Simulation summary

[PBEsol] LiO₄PZn (I-4): elastic Debye temperature = 425.4 K
[MACE-MPA-0 (machine-learned potential)] Al₂In₃PSb₄ (Cm): elastic Debye temperature = 219.2 K
[MACE-MPA-0 (machine-learned potential)] N₈Nb₃TaZn₂ (R-3m): elastic Debye temperature = 508.3 K
[PBEsol] BaIrO₅ (P-1): elastic Debye temperature = 272.9 K
[r2SCAN] LiNaTe₂Zn (P3m1): elastic Debye temperature = 208.2 K
[PBEsol] Nb₂O₈RuW (Cmmm): elastic Debye temperature = 568.9 K
[PBEsol] AlPt₂Sc₃ (Immm): elastic Debye temperature = 270.7 K
[PBEsol] NiScTi (Pnma): elastic Debye temperature = 369.1 K
[rigid-ion Morse (force field)] GeO₈SiSnZr (I-4m2): elastic Debye temperature = 546.3 K
[PET-OMat-S (machine-learned potential)] Cd₃S₄Se₂Zn₃ (P1): elastic Debye temperature = 250.8 K
[MACE-MPA-0 (machine-learned potential)] In₂La₂O₈RbTl₃ (C2/m): elastic Debye temperature = 242.1 K
[PBEsol] WP4 (C2/c): elastic Debye temperature = 520.6 K
[PBEsol] Sc4CP2 (Pbam): elastic Debye temperature = 553.7 K
[PBEsol] Zr2TiRh3 (Immm): elastic Debye temperature = 350.1 K
[PBEsol] NbPd₂Si₂W (P2₁/m): elastic Debye temperature = 390.1 K
[PET-OMat-S (machine-learned potential)] Sn4GeSiC2 (Pm): elastic Debye temperature = 204.9 K